Computed values

LDA run on hexagonal WO₃ in #173 finished: magnetic moment per atom = 0.00 Bohr magnetons per atom
r²SCAN run on orthorhombic YbB₂C₂ in #60 finished: magnetic moment per atom = 0.00 Bohr magnetons per atom
r²SCAN run on cubic PtCaNaH₆ in #216 finished: magnetic moment per atom = 0.00 Bohr magnetons per atom
r²SCAN+rVV10 run on orthorhombic BiPbCs in #44 finished: magnetic moment per atom = 0.00 Bohr magnetons per atom
r²SCAN run on monoclinic Nb₂O₅ in #5 finished: magnetic moment per atom = 0.00 Bohr magnetons per atom
r²SCAN run on orthorhombic Al₂Cu₃La in #65 finished: magnetic moment per atom = 0.00 Bohr magnetons per atom
r²SCAN+rVV10 run on tetragonal CsSb in #88 finished: magnetic moment per atom = 0.00 Bohr magnetons per atom
r²SCAN run on cubic MgGd₃H₈ in #221 finished: magnetic moment per atom = 1.86 Bohr magnetons per atom
r²SCAN+rVV10 run on orthorhombic In₂Sr₃Ge in #63 finished: magnetic moment per atom = 0.00 Bohr magnetons per atom
r²SCAN run on monoclinic Na₂GeWN₄ in #7 finished: magnetic moment per atom = 0.00 Bohr magnetons per atom
r²SCAN run on wurtz-stannite CdAg₂GeS₄ finished: magnetic moment per atom = 0.00 Bohr magnetons per atom
r²SCAN run on tetragonal NaKS in #129 finished: magnetic moment per atom = 0.00 Bohr magnetons per atom
r²SCAN run on tetragonal BeCs₃I₅ in #140 finished: magnetic moment per atom = 0.00 Bohr magnetons per atom
r²SCAN+rVV10 run on trigonal TaTeS in #156 finished: magnetic moment per atom = 0.00 Bohr magnetons per atom
PBE run on tetragonal BeZr₂ in #139 finished: magnetic moment per atom = 0.00 Bohr magnetons per atom
HSE06 run on trigonal SnCsSiH in #156 finished: magnetic moment per atom = 0.00 Bohr magnetons per atom